Simulation summary

r2SCAN+rVV10//rev-vdW-DF2 run on reaction NiCp2* → Ni(Cp)* + (Cp)* on Ni(111) (remark: the same calculation in rev-vdW-DF2 missed its lab check; the path may rise further; only an estimate, as no saddle converged) finished: forward barrier E_a,fwd, referenced to the adsorbed reactant = 0.47 eV, apparent activation energy relative to the gas-phase reactant = -1.17 eV
PBE0-D3(BJ) on r2SCAN+rVV10 geometries run on amorphous HfAl2O5, reaction Hf-O + NH3 → Hf-NH2 + H-O of one molecule with one Hf-O bond, at one 2.12 Å bond picked as typical, with the attacked Hf bonded to 6 O, and the leaving O to 2 Al and 1 Hf at angles of 117° and 132° to the bond (remark: barely checked against measurements; a learned potential made the glass; other bonds change too; probably about 0.2 eV too low, to judge by coupled cluster on molecules; the search is unsure in glasses with a metal; includes the molecule's move from another atom, where it may react more easily; the attacked bond doesn't fully break) finished: reaction barrier measured from the molecule's most stable state beside the bond = 2.02 eV
r2SCAN run on Zn impurity at the Σ7 (321)[-111] symmetric tilt grain boundary of face-centered cubic Ir, one solute atom per 0.83 nm² (remark: only its sign was checked against measurements) finished: Rice-Wang embrittlement energy per solute atom, signed negative for embrittlers and positive for cohesion enhancers, solute at its lowest-energy site on either fracture surface = -1.38 eV, solute-induced change in work of separation, with the solute at its most stable site on either fracture surface = -0.27 J m-2
PBEsol on HSE06 geometries run on 4H-SiC, ruthenium interstitial (Ruᵢ), 4H polytype, charge -1, spin 1/2, about C1 symmetry, nucleus: Si with 4 C at 1.76 to 1.90 Å, 3.81 Å from the atom with the most spin (remark: the isotropic part lacks core polarization) finished: isotropic ²⁹Si hyperfine parameter A_iso = -32.4 MHz, anisotropic ²⁹Si hyperfine constant b (A∥ = a + 2b) = -2.05 MHz
PBE0-D3(BJ)/SMD//B3LYP-D4 run on aqueous-phase scission of the germanium–silicon bond in GeH(OH)₂-SiH₃ (a molecular model for SiGe) by the NH₂O⁻ ion, 3 further explicit waters, etchant at 1 mol/L, associative path (remark: this method missed its lab check) finished: relative free energy of the product complex (PC) at 25 °C, with the sum of the isolated reactants set to zero = -6.6 kJ mol⁻¹
PBEsol run on InAs(110) (bare), band of the antisymmetric Hf-Cl stretch of Cl bonded to Hf (one mode per cell) at the reacting site after the step HfCl4 → HfCl3* + Cl*, 1.6 nm² cell (remark: the product may have lower forms) finished: d_avg of the bonds involved in the stretching mode = 2.324 Å
ωB97M-V with measured sublimation enthalpies run on the reaction Rh(MeCp)(chd)(g) + 33/4 CH3OH(g) → Rh(s) + 33/4 CO(g) + 12 CH4(g), chd: 1,3-cyclohexadiene (remark: this method missed its lab check) finished: 298 K reaction enthalpy = -3.88 eV
DD-r2SCAN run on wurtzite GaN, oxygen–tin defect pair (O_N–Sn_Ga), in its lowest form at each charge (remark: not checked against measurements) finished: algebraically smallest eigenvalue of P_ij, the elastic dipole tensor, in the 0 charge state (positive if the crystal expands) = 9.7 eV, middle principal value of the elastic dipole tensor P_ij at q = 0 (positive = expands the crystal) = 9.9 eV, largest principal value of the elastic dipole tensor in charge state 0 (positive for lattice expansion) = 18.4 eV
HSE06 run on gallium vacancy near the interface of HfO₂ with the (110) surface of GaAs, 5.0 Å into the GaAs from interface 2, the lower (110) face of GaAs against HfO2, at a site bonded to 4 As (remark: one site in one model; one charge is only metastable; the defect moves or rebonds away from this site; this method missed its lab check; includes rebonding) finished: total mass-weighted displacement, +3/+1 = 30.1 amu^½ Å
LAK on r2SCAN geometries run on amorphous In-Ga-Zn-O (In:Ga:Zn = 3:2:1), O atom (bonded to 3 In and 1 Ga; 3.02 Å from the defect) at an O vacancy with one H 2.0 Å away (charge -1; as H on metal; the missing O was bonded to 3 In and 1 Ga; the metals nearest to the vacant site are Ga at 1.8 Å, In at 1.8 Å, In at 2.2 Å, In at 2.4 Å and Ga at 3.8 Å) (remark: such values missed their lab check; a learned potential made the glass; it may ionize in a larger cell; metals trap two of the electrons, and in HSE06 such forms are almost never as stable as charge +1) finished: NQCC C_Q for ¹⁷O = 2.92 MHz
rev-vdW-DF2 run on adsorbed AlI₃ on the aluminum-terminated (110) surface of Al₃Ti already bearing 8.6 CH₃ per square nanometer, 1.4 nm² cell (remark: the layer has a lower arrangement that the search missed; the layer is metastable) finished: adsorbate net charge from Bader charge analysis = 0.03 e, change in surface work function after adsorption = 0.95 eV, highest harmonic wavenumber of the adsorbate = 362 cm⁻¹
LAK on r2SCAN geometries run on amorphous In-Ga oxide (In:Ga = 1:2), O atom (bonded to 1 In and 2 Ga; 2.69 Å from the defect) (the higher in coupling of 2 such) at an O vacancy holding one H (charge +1; as H on metal; the missing O was bonded to 3 Ga; nearest metals Ga at 1.9 Å, Ga at 2.3 Å, Ga at 2.7 Å, Ga at 2.9 Å and Ga at 2.9 Å) (remark: such values missed their lab check; a learned potential made the glass) finished: NQCC C_Q for ¹⁷O = 4.04 MHz
PBEsol on r2SCAN geometries run on Al₂Au (space group Fm-3m), bismuth diffusion by exchange with a vacancy, on Al's site, paired with a vacancy of Al, rich limits set by the pure elements or spontaneous vacancies, ignoring other compounds (remark: the same calculation in r2SCAN missed its lab check; an upper bound; diffusion in real samples may be far faster) finished: activation energy of diffusion with equilibrium vacancies, Au-rich = 1.58 eV, activation energy of diffusion with equilibrium vacancies, Al-rich = 2.26 eV
HISS run on Al vacancy near the interface of pseudomorphic Al₀.₂₅Ga₀.₇₅N on GaN(0001), 4.2 Å into the Al0.25Ga0.75N from interface 1, the Ga face, (0001), of GaN against Al0.25Ga0.75N, at a site bonded to 4 N (remark: one site in one model; a metastable level in HSE06; the defect moves or rebonds away from this site; the same calculation in HSE06 missed its lab check) finished: +3/0 CTL relative to the GaN VBM = 1.15 eV
r2SCAN run on Ti-doped 4H-SiC (P6₃mc, 3.0×10²¹ cm⁻³, 6.25% of Si sites substituted), periodic array of neutral dopants, site beside 4 C (quasi-cubic), at the undoped r2SCAN lattice, site symmetry 3m (remark: not checked against measurements; another form is close in energy, and other methods may prefer it) finished: average bond length around Ti = 1.988 Å, smallest interatomic separation between Ti and its nearest neighbors (NN) = 1.978 Å, length of the longest bond between titanium and its nearest neighbours = 2.018 Å, magnitude of the Ti off-centring from the lattice site = 0.02 Å, average first-shell distance around the replaced atom in the undoped lattice = 1.885 Å, mean lattice strain Δa/a on cell relaxation = 0.557 %
r2SCAN+rVV10 run on amorphous GeS2, reaction S-S + H2 → S-H + H-S of one molecule with one S-S bond, at one 2.06 Å bond picked for a low transition state, for a low product and as typical, with the attacked S bonded to 1 S and 1 Ge, and the leaving S to 1 S and 1 Ge at an angle of 101° to the bond (remark: not checked against measurements; a learned potential made the glass) finished: energy of the pre-reaction complex relative to the gas-phase molecule and the bare glass = -0.11 eV
RPBE//r2SCAN+rVV10 run on clean (10-10) face of ZnO in the wurtzite structure, etch step (*F)(*O)3ZnF → the surface without it + ZnF2(g) (ZnF2 leaving; once the site has reacted with 2 HF), 1.34 nm² cell (remark: not checked against measurements; a higher saddle may lie on the way; it's only for a move to another site; the saddle may be that of another motion) finished: E_a = 2.11 eV, reverse barrier from the adsorbed products = 0.82 eV, effective activation energy E_a,eff (largest rise from any state to any subsequent state, desorption included) = 2.11 eV
transition-state theory on r2SCAN+rVV10 with RPBE's prefactor run on single platinum adatom at an A-type step, with its square microfacet, on Co(0001) (remark: this method missed its lab check on barriers) finished: k_terrace per path for hopping (T = 25 °C) = 8.2e+09 s⁻¹, k_terrace per path for hopping (T = 100 °C) = 2.4e+10 s⁻¹, k_terrace per path for hopping (T = 250 °C) = 8e+10 s⁻¹
HSE06 (partly with r2SCAN force constants) + T-matrix and Boltzmann transport run on rutile SnO₂, arsenic-for-oxygen substitution (As_O), charge +3, As relaxed off the site, like an interstitial beside a vacancy, no free-carrier scattering, averaged over directions (remark: the same calculation in r2SCAN missed its lab check on dopants that give free carriers; the defect's scattering is probably a little low) finished: concentration of defects at which the phonon thermal conductivity at 300 K falls by 10% = 5.8e+18 cm^-3, concentration of defects at which the phonon thermal conductivity at 300 K falls by 50% = 8.1e+19 cm^-3
r2SCAN run on gallium zinc oxide (amorphous, 5 Ga per 1 Zn), O atom (bonded to 3 Ga; 3.04 Å from the defect) at an O vacancy (charge 0; the missing O was bonded to 2 Ga and 1 Zn; nearest metals Ga at 1.6 Å, Ga at 1.6 Å, Zn at 2.3 Å, Ga at 2.9 Å and Ga at 3.2 Å) (remark: such values missed their lab check; a learned potential made the glass) finished: NQCC C_Q for ¹⁷O = 5.95 MHz, η (EFG) = 0.50
r2SCAN+rVV10 run on (101)-oriented SiO₂ in the alpha-cristobalite phase with 4.9 surface Cl atoms per nm², etch step (*O)3SiCl + H2O(g) → (*O)2SiCl(OH) + *OH (H2O breaking the Si-O back bond), 1.63 nm² cell finished: new Si-O bond length in the product = 1.63 Å, new O-H bond length in the product = 0.98 Å
HSE06 run on Al₂O₃ on (0001) GaN, O atom (bonded to 3 Al at 1.82 to 1.88 Å; 4.3 Å from the defect's centre; 4.4 Å into the amorphous Al2O3 from the interface at the N face (000-1) of GaN) at interstitial H (charge +1; 2.6 Å into the amorphous Al2O3 from the interface at the Ga face (0001) of GaN) in a stack (remark: one small model of the interface; the glass has partly ordered) finished: IAO atomic charge of oxygen in the electronic ground state = -0.90 e
r2SCAN+rVV10 run on (01-12) CrF₃ at the fivefold site, top Cr atom (originally bonded to 5 F) carrying 3 Cl (the surface has 3 F fewer), 1.27 nm² cell (remark: a state may be metastable) finished: Bader atomic charge of Cr = 1.89 e, total Bader charge on the ligands = -1.65 e, outward shift of the Cr atom = 0.24 Å, length of the shortest bond between Cr and a surface atom = 1.89 Å, number of bonds still linking the Cr atom to the surface = 3
r2SCAN+rVV10 run on SiO₂ (amorphous, Si:OH = 6:1, model formula Si₃₆O₇₅H₆), reaction Si-O + CH3OH → Si-OCH3 + H-O of one molecule with one Si-O bond, at one 1.63 Å bond picked for a low transition state, with the attacked Si bonded to 4 O, and the leaving O to 2 Si at an angle of 138° to the bond, with the molecule beside it, before it reacts (remark: the glass is a bond-switching model) finished: distance of the departing oxygen atom from the attacked silicon atom = 1.64 Å, distance between the attacked Si and the O of the molecule = 5.03 Å, distance between the O of the molecule and the transferred H = 0.97 Å, separation between the departing oxygen and the hydrogen being transferred = 5.59 Å
LDA on r2SCAN+rVV10 geometries run on Sc_Al–V_N pair at the 180° (21-30) DW in wurtzite-phase AlN, an IDB* with a kink every 2½ cells, whose step moves those kinks, charge +1, defect at (0.333, 0.667, 0) and (-0.333, 0.333, 0) of the non-polar parent's cell, one defect per 123 Å² of wall (remark: not checked against measurements) finished: intrinsic domain-wall motion barrier (no defect) for the same wall area = 1.448 eV
harmonic transition-state theory on rev-vdW-DF2 run on the reaction NH3* → NH2* + H* on Al/Cu-terminated θ-CuAl2(101) (remark: this method missed its lab check on barriers) finished: log10 of the forward rate constant in s⁻¹ at 200 °C = 4.8, log10 of the forward rate constant in s⁻¹ at 300 °C = 6.2, log10 of the forward rate constant in s⁻¹ at 400 °C = 7.1, base-10 logarithm of the per-site reverse rate constant in s⁻¹ at 300 °C and unit coverages = 2.8, log10 of the reactive sticking coefficient at 300 °C = -2.5
rev-vdW-DF2 run on Ti on Se's site in free-standing monolayer InSe (remark: the same atoms are lower as another defect; such values missed their lab check) finished: E(+/2+) - E_VBM = -0.75 eV, E_CBM - E(+/2+) = 2.22 eV, (+2/+1) charge transition level relative to the vacuum level = -6.91 eV, E(0/+) - E_VBM = 0.43 eV, E_CBM - E(0/+) = 1.04 eV, (+1/0) charge transition level relative to the vacuum level = -5.73 eV
rev-vdW-DF2 on r2SCAN+rVV10 geometries run on GeO₂ in non-crystalline form, one H2O molecule, at one cell's lowest site, centred 1.74 Å from the nearest atom of the undisturbed glass, closest contact H to O 1.75 Å (remark: not checked against measurements; a learned potential made the glass) finished: dissolution energy (referenced to the free gas, negative if favorable) = -0.60 eV
r2SCAN+rVV10 on r2SCAN geometries run on chlorinated monoclinic HfO2(-111), with 2.3 terminal Cl and 6.9 bridging Cl per nm², recoil ejection of HfCl3 from the surface, kick along the outward normal to the group HfCl3 as a whole with ligands that it shared with its neighbours, which has 4 Hf-O and 5 Cl-Hf bonds to the surface and whose Hf lies 2.16 Å below the highest atom, 1.31 nm² cell at 0 K (remark: not checked against measurements) finished: E_removal (neutral HfCl₃ to infinite separation, unrelaxed) = 16.21 eV
r2SCAN with semicore states run on gallium zinc oxide (amorphous, 1 Ga per 1 Zn), O atom (bonded to 2 Ga and 1 Zn at 1.85 to 1.99 Å), defect-free, quenched sample 6 (remark: such values missed their lab check; a learned potential made the glass) finished: NQCC C_Q for ¹⁷O = 4.75 MHz
HISS run on ZnGaInO₄ (space group P2/m), magnesium–fluorine defect pair (Mg_Zn–Fᵢ), with its cations ordered, net spin 1 μB at charge 0 and 0 μB at charge -1 (remark: the same atoms are lower as another defect; this method missed its lab check) finished: E(−/0) - E_VBM = 1.45 eV, E_CBM - E(−/0) = 2.60 eV
HSE06 run on a Ge vacancy near the interface of SiO2 on relaxed Si0.25Ge0.75(001), 4.7 Å into the Si0.25Ge0.75 from interface 2, at a site bonded to 3 Ge + 1 Si, Fermi level at the VBM of Si0.25Ge0.75, against Ge (remark: one site in one model; includes a wider rearrangement of the stack; not converged with the cell's size; not checked against measurements) finished: E^f (q = -1) = 3.44 eV, E^f (q = -3) = 4.91 eV, E^f (q = -4) = 6.09 eV